DFT results

crystal & symmetry & case & functional & remark & result \\
\hline
tetragonal Ni14FeMn & #123 & - & DFT (PBEsol) & - & density of states within about 0.4 eV of the Fermi energy 1.315 states/eV per atom; degree of spin polarisation around EF -44.35 %; maximum local spin moment 3.060 μB \\
monoclinic ordered InGaS1.5Se1.5 & #5 & - & DFT (PBEsol) & - & density of states within about 0.4 eV of the Fermi energy 0.239 states/eV per atom \\
YCu11Zn & P-1 & neutral Cu vacancy (next to 10 Cu), 26-atom cell & r2SCAN meta-GGA & - & density of states within about 0.4 eV of the Fermi energy 0.358 states/eV per atom \\
WRu3Ge4 & R3 & neutral W vacancy, 32-atom cell & r2SCAN meta-GGA & - & density of states within about 0.4 eV of the Fermi energy 0.528 states/eV per atom \\
LaRhSn3 & I4mm & neutral Sn vacancy (9-fold site), 25-atom cell & optB88-vdW & - & density of states within about 0.4 eV of the Fermi energy 0.400 states/eV per atom \\
Cu3Au-type Cu3Pd & - & Sn incorporated on the Pd sublattice, 1 out of 8 & optB86b-vdW & - & density of states within about 0.4 eV of the Fermi energy 0.289 states/eV per atom \\
hexagonal In3Cu2Au3Pd & #189 & neutral interstitial N atom, cell size N_atoms = 27 & HSE06 hybrid DFT & - & density of states within about 0.4 eV of the Fermi energy 0.258 states/eV per atom \\
triclinic Ir3Ti4 & #2 & neutral missing Ir atom (site 2 of 3), cell size N_atoms = 28 & HISS & - & density of states within about 0.4 eV of the Fermi energy 0.403 states/eV per atom \\
TiNbWN3 & P3m1 & neutral N vacancy (next to 3 Nb and 3 W), 24-atom cell & DFT (PBEsol) & - & density of states within about 0.4 eV of the Fermi energy 0.487 states/eV per atom \\
triclinic Ni2Sr2SbAsN & #1 & - & HISS & - & density of states within about 0.4 eV of the Fermi energy 0.383 states/eV per atom \\
monoclinic Sc3AsTe & #11 & La incorporated on the Sc sublattice (12-fold site), 1 out of 18 & optB88-vdW & - & density of states within about 0.4 eV of the Fermi energy 0.857 states/eV per atom \\
NiAs-type AlAs & #194 & Re incorporated on the Al sublattice, 1 out of 36 & BLYP & doubtful & density of states within about 0.4 eV of the Fermi energy 0.289 states/eV per atom \\
B2 CoSi & - & W incorporated on the Co sublattice, doped with 12.5% tungsten & r2SCAN+SOC & - & density of states within about 0.4 eV of the Fermi energy 0.312 states/eV per atom; cell spin magnetic moment 5.076 μB; maximum local spin moment 0.967 μB; max. abs. orbital moment on a single atom 0.022 μB \\
tetragonal Ir2TiScLa & #119 & Hf incorporated on the Sc sublattice, 1 out of 5 & r2SCAN+SOC & doubtful: the average over energy may be far from the value at the Fermi level itself, and can even change the other way & density of states within about 0.4 eV of the Fermi energy 0.834 states/eV per atom \\
SnGe3 & I-42d & neutral Ge vacancy (next to 2 Ge and 2 Sn), 32-atom cell & HSE06 hybrid DFT & - & density of states within about 0.4 eV of the Fermi energy 0.156 states/eV per atom \\
orthorhombic Al5Au5Sr2 & #47 & Ag incorporated on the Au sublattice (next to 6 Al), 1 out of 10 & r2SCAN meta-GGA & - & density of states within about 0.4 eV of the Fermi energy 0.352 states/eV per atom \\
LaYSc6 & P-6m2 & Zr substituting for Sc (site 2 of 2), 5.56% Zr & DFT (PBEsol) & - & density of states within about 0.4 eV of the Fermi energy 1.619 states/eV per atom \\
Y3WO7 & C2221 & N substituting for O (site 2 of 5), 1 in 28 & HSE06 hybrid DFT & - & density of states within about 0.4 eV of the Fermi energy 0.164 states/eV per atom \\
trigonal Hf3S3Se2Te & #156 & Br incorporated on the Te sublattice, 1 out of 4 & rVV10 & - & density of states within about 0.4 eV of the Fermi energy 0.262 states/eV per atom \\
monoclinic NiSrGe2 & #10 & neutral Ni interstitial, cell size N_atoms = 32 & HSE06 hybrid DFT & - & density of states within about 0.4 eV of the Fermi energy 0.319 states/eV per atom \\
orthorhombic Al4NiRu3 & #47 & Ag incorporated on the Ni sublattice, 1 out of 4 & HSE06 hybrid DFT & - & density of states within about 0.4 eV of the Fermi energy 0.227 states/eV per atom \\
HfTaSn2S8 & C2/m & In substituting for Sn, 1 in 4 & OFR2 & - & density of states within about 0.4 eV of the Fermi energy 0.348 states/eV per atom \\
tetragonal ordered LaPt2Ga0.5Al1.5 & #115 & neutral missing Al atom (5-fold site), cell size N_atoms = 40 & DFT (PBEsol) & - & density of states within about 0.4 eV of the Fermi energy 0.663 states/eV per atom \\
NaCu4Se2S2 & P3m1 & - & SCAN & - & density of states within about 0.4 eV of the Fermi energy 0.276 states/eV per atom \\